DFT results

BEEF-vdW predicts that caesium tetrafluoroaluminate (P4/mmm, No. 123) has a formation energy of -3.47 eV/atom. r2SCAN meta-GGA predicts that KLi₂BN₂ (I4/mmm, No. 139) has a formation energy of -0.91 eV/atom.